a mean-field microkinetic model on rev-vdW-DF2 (worse than guessing on published processes) predicts that thermal ALD of Al3Ti on Al-terminated Al3Ti(110) from Ti(N(CH3)2)2Cl2, then AlI3, then H2 (doses: 10 Pa for 2 s then 100 Pa for 10 s then 100 Pa for 10 s, with 5 s purges) (remark: this model missed its lab check; growth from the precursor alone may be false; the model has no sink for the precursor's carbon, so any that stays limits growth; saturation is unsure, as dense layers rebuild the surface; etching, with solid C favoured; that may be false, as this functional puts deposition too far uphill; the amount may depend on the film's assumed reach; the precursor alone deposits more if its residues can form a compound) has a net Al growth per cycle (400 °C) of -11 atoms/nm² and a net Ti growth per cycle (400 °C) of -3.8 atoms/nm².
RPBE//PBE0-D3(BJ) predicts that the gas-phase reaction Zn(C2H5)F → ZnHF + C2H4 (remark: the same calculation in ωB97M-V missed its lab check on main-group barriers) has an activation enthalpy at 298 K (one step) of 224.9 kJ/mol.
PBE0-D3(BJ) gives the gas-phase reaction SnCl2(OH)2 → SnCl2(OH) + OH (remark: not checked against measurements) a bond dissociation enthalpy at 298 K of 343.7 kJ/mol and a reaction entropy at 298 K and 1 bar of 156 J/(mol K).
LAK on r2SCAN geometries gives an O atom (bonded to 1 In and 2 Ga; 2.92 Å from the defect) at interstitial H (charge +1; as a hydroxyl; nearest metals Zn at 2.5 Å, In at 2.6 Å, Ga at 2.6 Å, In at 3.3 Å and Ga at 3.4 Å) in amorphous In-Ga-Zn oxide (In:Ga:Zn = 4:2:3) (remark: such values missed their lab check; a learned potential made the glass; includes a lasting rearrangement of the glass) a quadrupole coupling C_Q of ¹⁷O of 4.54 MHz.
r2SCAN gives an O atom (bonded to 4 Zn; 2.91 Å from the defect) at an O vacancy holding two H (charge +2; as one H on metal and a hydroxyl; the missing O was bonded to 3 In and 1 Zn; nearest metals Zn at 2.1 Å, In at 2.1 Å, In at 2.2 Å, In at 2.7 Å and Zn at 2.8 Å) in amorphous In-Zn mixed oxide with a molar In-to-Zn ratio of 1:3 (remark: such values missed their lab check; a learned potential made the glass; the sign means little, as η is near 1) a quadrupole coupling C_Q of ¹⁷O of -2.40 MHz and a field-gradient asymmetry η of 0.98.
r2SCAN on HSE06 geometries predicts that a V_O center in rutile titania in P4_2/mnm (charge +1, spin 1/2, about Cs symmetry, nucleus: O with 3 Ti at 1.75 to 2.03 Å, 2.03 Å from the atom with the most spin) (remark: the defect's images may have set the spin's place; its structure isn't quite that of the measured centre; in a test radical the isotropic part was over 25% off the all-electron value) has an isotropic ¹⁷O hyperfine coupling a of 3.76 MHz and an axial ¹⁷O hyperfine coupling b (A∥ = a + 2b) of -1.73 MHz.
ωB97M-V//ωB97X-D3(BJ) gives gaseous SiMe(SiH3) (name: methyl(silyl)silicon) a ground-state spin multiplicity of 1.
ωB97X-D3(BJ) gives gaseous SiH(OEt)2 (name: diethoxohydridosilicon) a Hirshfeld charge on the Si atom of 0.33 e, a Hirshfeld charge on the lone H on the central Si of -0.07 e, a Hirshfeld charge on each ethoxo ligand of -0.13 e, a Hirshfeld spin population on the Si atom of 0.71, a Hirshfeld spin population on the lone H on the central Si of 0.09 and a Hirshfeld spin population on each ethoxo ligand of 0.1.
r2SCAN gives a H_i-N_i pair in monoclinic hafnium dioxide (charge state 0) (remark: such values missed their lab check, which had only other elements; the frozen core may make Hf's shifts 10 to 20% too large) an initial-state Hf 4f binding-energy shift from the perfect crystal (one atom 2.3 Å from the defect's centre) of 0.10 eV, an initial-state Hf 4f binding-energy shift from the perfect crystal (one atom 2.5 Å from the defect's centre) of 0.04 eV, an initial-state Hf 4f binding-energy shift from the perfect crystal (one atom 2.7 Å from the defect's centre) of 0.14 eV, an initial-state Hf 4f binding-energy shift from the perfect crystal (mean over 2 atoms 2.9 Å from the defect's centre) of 0.07 eV and an initial-state Hf 4f binding-energy shift from the perfect crystal (one atom 3.0 Å from the defect's centre) of 0.01 eV.
r2SCAN-D4//ωB97X-D3(BJ) gives gaseous ReF (name: rhenium monofluoride) (remark: a ground state's spin is unsure) an electronic energy of the septet relative to the quintet of -0.07 eV.
PBE0-D3(BJ)/SMD//B3LYP-D4 gives the bond-cleaving attack of HF, accompanied by H3PO4, on the Si–N bond of the Si3N4 cluster model Si(OH)3-N(SiH3)2 in water (reactants plus 3 explicit H2O, preformed etchant complex conc. 1 M, associative mechanism, alt. to lowest path found) (remark: this method missed its lab check; ωB97M-V's Si-N barriers are far below those from measured etch rates) a Gibbs energy barrier at 25 °C (largest rise from the reactants or any minimum reached first) of 65.8 kJ/mol.
PBEsol predicts that randomly placed Fe atoms on Si sites in FeSi2 in P4/mmm (6.2 per 100 lattice sites, or 9% of the Si sites, begun with parallel moments) has a density of 5.34 g/cm³ and a volume change from the perfect crystal with as many sites (uncertain by 0.5 points or more) of -0.5 %.